DFT results

F/Si(100)-(2×1) (two F per dimer, one on each atom), one impact of a neutral 50 eV Ar atom, normal incidence, impact parameter 1.28 Å to F (1.5 Å above the top) and 1.26 Å to Si (at the top), slab at 0 K, depths below the host's highest atom, negative above it | r2SCAN molecular dynamics (remark: one trajectory, not a mean) | projectile kinetic energy Ek at time 0.8 fs 50.02 eV | projectile kinetic energy Ek at time 5 fs 49.92 eV | projectile kinetic energy Ek at time 9.2 fs 48.90 eV | projectile kinetic energy Ek at time 13.5 fs 44.35 eV | projectile kinetic energy Ek at time 18.1 fs 38.71 eV | projectile kinetic energy Ek at time 22.9 fs 36.64 eV